Computed values

derived from AMSET without the carriers' screening of phonons (r²SCAN's bands fitted to HSE06's, with spin-orbit coupling), and from the phonons' Boltzmann equation (r²SCAN) run on ordered Mg0.75Hg0.25As4 (C2), temperature: 300 finished: peak p-type ZT at 300 K with the calculated lattice thermal conductivity = 0.23
derived from AMSET without the carriers' screening of phonons (r²SCAN's bands fitted to HSE06's, with spin-orbit coupling), and from the phonons' Boltzmann equation (r²SCAN+rVV10) run on BiTe2Tl (R3m), temperature: 300 finished: peak p-type ZT at 300 K with the calculated lattice thermal conductivity = 0.37